Simulation summary

When HfHg2 in Fd-3m is calculated with PET-OMat-S (machine-learned potential), the lowest optical-branch frequency at the BZ center (negative for an imaginary mode) is -59.90 cm⁻¹. When monoclinic In3Se2S in Cm, #8 ((100) biaxial strain, ε = +2%) is calculated with PBE0@PBE, the theoretical minimum direct energy gap is 1.510 eV. Measurements on AlP (F-43m) find a zone-centre TO phonon of 54.6 meV (300 K). When zinc-blende aluminum monophosphide in F-43m, #216 is calculated with r2SCAN+D3(BJ)-ATM (remark: without LO-TO splitting), the highest Γ-point phonon frequency is 444 cm⁻¹. We ran GGA-PBEsol on cubic Cd2C in Fm-3m, #225 and found that its electronic density of states near the Fermi level (within about 0.2 eV) is 0.127 states/eV per atom. We ran GGA-PBEsol on orthorhombic HfGeO4 (hafnium germanate) in Pmmm, #47 (remark: doubtful: it includes the strain energy of another functional's geometry) and found that its E_f is -2.52 eV per atom. We ran GGA-PBEsol on orthorhombic NaAlSTe in Pmm2, #25 and found that its E_f is -0.82 eV per atom. We ran mBJ on hexagonal In2GaAlO6 in P-6m2, #187 (remark: doubtful) and found that its harmonic mean of the directional hole effective masses is 2.574 m_0. When tetragonal TiNbCo4Al2 in P4/mmm, #123 is calculated with PET-OMat-S (machine-learned potential) (remark: without LO-TO splitting), the highest Γ-point phonon frequency is 386 cm⁻¹.